Simulation summary

When the (110) surface of HfTaN (space group P4/nmm) is calculated with r2SCAN meta-GGA, the surface energy per unit area is 2.05 J m-2.
We ran r2SCAN meta-GGA on a (0001)-oriented Bi2Ge2Se5 surface (space group P-3m1, no. 164) and found that its surface energy per unit area is 0.04 J m-2.
We ran r2SCAN meta-GGA on Sc3Ni2Ga9 (space group Immm) and found that its magnetic moment is 0.00 μ_B/atom.
We ran r2SCAN meta-GGA on a (10-11)-oriented δ-SnAu surface and found that its electron work function is 4.52 eV.